[RPBE//rev-vdW-DF2] cyclo[C(CH3)N(CH3)SiN(CH3)] surface species on ruthenium (10-11) (remark: the same calculation in rev-vdW-DF2 missed its lab check): E_f (vs. CH4(g), NH3(g), SiH4(g), H2(g)) = 3.90 eV
[LAK on r2SCAN geometries] amorphous InGaZnO4, O atom (bonded to 1 In, 1 Ga and 2 Zn at 1.89 to 2.15 Å), pristine structure from quench run 6 (remark: such values missed their lab check; a learned potential made the glass): ¹⁷O NMR quadrupolar coupling parameter C_Q = 3.40 MHz
[r2SCAN+rVV10] wurtzite AlN with Mg on 25% of the cation sites and Ta on 12.5% of the cation sites, stress-free, one quasi-random Al30Mg12Ta6N48 cell: longitudinal acoustic velocity along c (open circuit) = 7.94 km/s
[PBE0-D3(BJ)] gas-phase reaction Ni(OAc)2 → Ni(OAc) + OAc (remark: a ground state's spin is unsure): shortest Ni-O separation between the reactant's central atom and its leaving ligand = 1.968 angstrom, longest Ni–O distance to the leaving group in the reactant = 2.002 angstrom, total Wiberg-Mayer bond order to the leaving ligand = 0.60, Bader fragment charge of the leaving ligand before dissociation = -0.64 e, electronic dissociation energy to unrelaxed fragments = 420 kJ/mol
[LDA on r2SCAN+rVV10 geometries] a free-standing (001) film of 6 cation layers cut from polar orthorhombic (Pca21) HfO2, polar axis c, 1×2 cell, with 2 × (OH⁻ added on the positive face and H⁺ added on the negative face), doped with 1 Be for Hf and 1 O vacancy per 52 Å² cell, dopants in the outermost cation layer at the polarization's negative face (remark: not checked against measurements; includes a lasting rearrangement of the host; sensitive to the arrangement of H): dopant-induced shift in the vacuum-level step ΔE_vac (P+ surface minus P− surface) = -0.33 eV
[ωB97M-V//ωB97X-D3(BJ)] gas-phase dissociation Ga(allyl)2⁺ → Ga(allyl) + allyl⁺ (remark: not checked against measurements): dissociation energy D_0 = 2.66 eV
[r2SCAN+rVV10] HCHO adsorbed on α-cristobalite SiO2(101) with 2.4 –OSi(CH3)3 and 2.4 –OH per nm², undissociated, 0.61 molecules/nm² (remark: distant slab atoms move, so it may depend on the cell's size; one of several forms of this termination; at best metastable, as a reacted form is lower in r2SCAN+rVV10): O-H(surf)···O hydrogen bond length (shortest, H···O) = 1.69 angstrom, largest-magnitude change in C-O bond length on adsorption (signed) = 0.014 angstrom, largest-magnitude change in C-H bond length on adsorption (signed) = -0.009 angstrom
[PBE0-D3(BJ)//ωB97X-D3(BJ)] the gas-phase ligand exchange RhCp(CO)2 + Al(CH3)3 → Rh(CH3)(CO)2 + Al(CH3)2Cp (remark: not checked against measurements; the saddle lies below the separated products; part of the path wasn't followed, so the barrier may be higher): enthalpy barrier at 298 K with respect to the free reactants on the singlet potential energy surface = 47.3 kJ/mol
[harmonic transition-state theory on rev-vdW-DF2] elementary step SiF2I2* → SiF2I* + I* on the Ni-terminated (100) surface of δ-Ni2Si (axes b < a < c) (remark: this method missed its lab check on barriers): log₁₀ of the forward rate constant kf (s⁻¹) at 200 °C = 9.8, log₁₀ of the forward rate constant kf (s⁻¹) at 300 °C = 10.3, log₁₀ of the forward rate constant kf (s⁻¹) at 400 °C = 10.6, log10 γ at 300 °C, γ = reaction probability per gas-surface collision = 0.0
[PBEsol] Ba-doped polar orthorhombic HfO2 (Pca2₁) with Ba on 6.25% of cation sites and charge-compensating vacancies on 3.12% of O sites, (001) thin film under +2% epitaxial strain, equal biaxial, one Hf30Ba2O62 SQS supercell, single-domain, Cartesian 1 along the longest lattice vector of the polar cell, 3 along +P with fluorite as the zero of polarization (remark: not checked against measurements): effective piezoelectric coefficient d33,f of a clamped film along the film normal = -7.43 pm/V
[rev-vdW-DF2] Ti-doped Rh(110) (one substitutional dopant, site 1.2 Å below the surface) (remark: this method missed its lab check on pure metals): substitutional formation energy E_form (Ti supplied by solid titanium, Rh removed to solid rhodium) = -2.66 eV, energy of segregation from the corresponding site 5.2 Å deep to this site (negative if favorable) = -0.17 eV
[RPBE on r2SCAN geometries] Mo2N [I41/amd], Au on Mo's site (remark: not checked against measurements; the host's order may not be its lowest; the perfect host can distort, which makes this less sure; the ideal crystal is unstable in this method; may not be converged with the cell's size): defect formation energy of dissolved Au, chemical potentials fixed by bulk Au and bulk Mo = 1.60 eV